Simulation summary

Calculations on vacancy-mediated Fe diffusion in RhAl (Pm-3m) (on Rh's site, paired with a vacancy of Rh) with RPBE on r2SCAN geometries (remark: the same calculation in r2SCAN missed its lab check; an upper bound) yield a diffusion activation energy at constant vacancy concentration of 3.50 eV.
With DFT (PBEsol), we obtain for a single In adatom at a B step (with a triangular microfacet) of Ru(0001) (remark: the same calculation in r2SCAN+rVV10 missed its lab check on barriers) a terrace hopping barrier, upper terrace of 0.083 eV, an E_d for hopping along the lower side of the step edge of 0.327 eV, a step-edge crossing barrier for a downward hop, referenced to the adatom at the upper edge of 0.412 eV and an Ehrlich–Schwöbel barrier via hopping (saddle-point energy at the step minus that on the terrace) of 0.427 eV.
Calculations on a Zn atom (bonded to 4 O; 3.70 Å from the defect) at an O vacancy with one H 2.8 Å away (charge -1; as H on metal; the missing O was bonded to 3 Ga; the metals nearest to the vacant site are Ga at 1.5 Å, Ga at 1.6 Å, Ga at 2.5 Å, Zn at 3.3 Å and Zn at 3.7 Å) in amorphous Ga-Zn oxide (Ga:Zn = 1:2) with DFT (r2SCAN) (remark: not checked against measurements; a learned potential made the glass; metals trap two of the electrons, and in HSE06 such forms are almost never as stable as charge +1; without the cell's charged background, about 0.2 eV higher per unit of positive charge; with the core hole its sign may differ) yield a Zn 1s BE shift (initial state only) vs. mean Zn BE of the defect-free film of -0.35 eV and an initial-state zinc 1s core-electron binding energy minus that of the same atom without the defect of -0.36 eV.
Calculations on the band of the O-H stretch of weakly hydrogen-bonded OH bonded to Si (the higher in wavenumber of 2 such; 2 modes per cell) at the reacting site before the step O-H* + Si(nPr)(OMe)3 → O-Si(OMe)3* + C3H8 on α-cristobalite SiO2(101) surface with 4.9 single silanol groups per nm² (1.6 nm² cell) with r2SCAN+rVV10 yield an average bond length for the stretching mode of 0.964 angstrom, a longitudinal interatomic force constant (Cartesian IFC) of the bond of 48.9 eV/Å² and a H-bond contact distance between H and O of 2.55 angstrom.
With ωB97M-V/SMD//B3LYP-D4, we obtain for the transition state in the aqueous cleavage of the Si-O bond of Si(CH2CH2CF3)(CH3)2-OSiH3 (a cluster model of a silylated oxide or low-k film) by water (helped by H3PO4) (3 further explicit waters, etchant at 1 mol/L, direct path with no adduct; at this point: Si-O forms, Si-O breaks and 2 H transfers) a Wiberg bond order (WBO) of the silicon–oxygen bond to the leaving group of 0.22, an intrinsic atomic orbital partial charge on the central silicon atom of 1.50 e, an IAO partial charge of the leaving oxygen atom of -0.88 e and a forming-bond Si–O Wiberg index of 0.43.
With rev-vdW-DF2//r2SCAN+rVV10, we obtain for the etch step (*Ge)(*GeH)2GeI + I(g) → (*GeH)2GeI2 + *Ge• (I• breaking the Ge-Ge back bond) on mono-H-terminated Ge(110), one H per top-layer Ge (1.36 nm² cell) (remark: r2SCAN+rVV10 missed its lab check on barriers; semilocal DFT tends to lower or remove radicals' barriers) an intrinsic barrier from the adsorbed state of 0.25 eV and an E_b,rev of 0.31 eV.
Calculations on a recoiling Ga atom in InGaAs2 (CuAu-ordered zinc blende structure, bonded to 4 As, 144-atom cell at 0 K, kicked along [0.79 -1 -0.08], 30° from pointing at a bonded neighbour, on a line that passes 0.6 Å from the Ga atom 4.1 Å ahead, one trajectory after a recoil of 13.1 eV) with RPBE on r2SCAN geometries (remark: not checked against measurements) yield an excess potential energy ΔE_pot over the pristine lattice at the trajectory's highest-energy snapshot of 9.15 eV.
Calculations on the Pt_i defect in monoclinic As2Te3 with DD-RSH-CAM (remark: a lower state may be missing; a further charge may be stable; a charge may not be stable; this method missed its lab check) yield a highest stable charge q of 3 e.
With harmonic transition-state theory on r2SCAN+rVV10//rev-vdW-DF2, we obtain for CHCCHCHO(a) → CCHCHO(a) + CH(a) on the platinum (111) surface (remark: the same calculation in rev-vdW-DF2 missed its lab check on barriers; the saddle has no imaginary mode on a rigid slab) a log10 of the forward rate constant in s⁻¹ at 200 °C of 1.5, a log10 of the forward rate constant in s⁻¹ at 300 °C of 3.5, a log10 of the forward rate constant in s⁻¹ at 400 °C of 4.9 and a lg(k_rev/s⁻¹) at 300 °C, site-normalised, unit coverages of -3.6.
Calculations on the reaction Ru(CO)4* → Ru(CO)3* + CO* on Al-terminated RuAl(100) precovered with 5.6 CH3 per nm² (1.07 nm² cell) with rev-vdW-DF2 (remark: this method missed its lab check on clean surfaces' barriers; the layer rearranges into a higher form than its reference, and a lower one may exist) yield an activation energy (E_a) relative to the adsorbed reactant state of 0.11 eV, a saddle-point energy with respect to the gaseous reactant of -1.67 eV and a change in transition-state energy from the clean surface, with both energies relative to the gas of 1.38 eV.
With HSE06 at r2SCAN's lattice, we obtain for the N_i–N_i complex in AlN (charge +2, Cs symmetry, local vibrational mode: the 2nd highest of 4, shared by the defect's N and N) a harmonic wavenumber of 1398 cm-1.
With hybrid DFT (HSE06), we obtain for the Nb_Zr–v_O complex in monoclinic ZrO2 (charge -1, spin 1, on the O site with 4 Zr at a mean 2.21 Å, about C1 symmetry, nucleus: O with 3 Zr at 2.05 to 2.15 Å, 3.58 Å from the atom with the most spin) a smallest-magnitude principal value of the ¹⁷O hyperfine tensor of -1.44 MHz, a ¹⁷O HFC principal value A_ii (second largest in magnitude) of -1.55 MHz, an oxygen-17 hyperfine interaction tensor eigenvalue farthest from zero of -5.52 MHz and an A_iso^core(¹⁷O) of 1.00 MHz.